interstitial H near the interface of SiO2 on the polar faces of 4H-SiC (model 3) (2.0 Å into the amorphous SiO2 from interface 2, the C face, (000-1), of 4H-SiC against SiO2, bonded to 1 C at charge +1, bonded to 1 C at charge -1) was studied in HSE06 (remark: one site in one model; includes a wider rearrangement of the stack; its depth differs with its charge; this method missed its lab check), where its (+1/-1) charge transition level above the VBM of 4H-SiC equals 1.00 eV, its +1/-1 transition level below the CBM of 4H-SiC equals 2.14 eV, its (+1/-1) charge transition level above the VBM of amorphous SiO2 equals 3.58 eV and its conduction band minimum of amorphous SiO2 minus the (+1/-1) charge transition level equals 3.89 eV.
interstitial O near the interface of Al2O3 on 4H-SiC(0001) (0.4 Å into the amorphous Al2O3 from interface 2, the C face, (000-1), of 4H-SiC against Al2O3, bonded to 3 Si at charge +2, bonded to 2 Al + 1 C at charge -2) was studied in r2SCAN (remark: one site in one model; a metastable level in HSE06; includes a wider rearrangement of the stack; the defect moves or rebonds away from this site; its depth differs with its charge; the same calculation in HSE06 missed its lab check), where its (+2/+1) charge transition level above the VBM of 4H-SiC equals 1.60 eV and its (+1/0) charge transition level above the VBM of 4H-SiC equals 1.02 eV.